crystal & system & theory & remark & minimum segregation energy over all sites, relative to a substitutional site in bulk IrAl (negative if bound) [eV] \\
\hline
Si substituting for Ir at the Σ5 (310)[001] symmetric tilt grain boundary in CsCl-type IrAl & one solute atom per 0.85 nm² & DFT-r2SCAN & not checked against measurements; the solute relaxes over 1 Å off that site & -2.59 \\
Ir substituting for Al at the metastable form of the coincidence interface of IrAl(110) with O-terminated α-quartz SiO2(0001) & one antisite atom per 1.27 nm², matched at 10:6 surface cells, rotated by 0°, SiO2 strained by 1.4% and -0.6% & RPBE & not checked against measurements; an idealized interface, with no sites tried inside the SiO2; the partner has distorted; the clean interface may be only metastable & -1.06 \\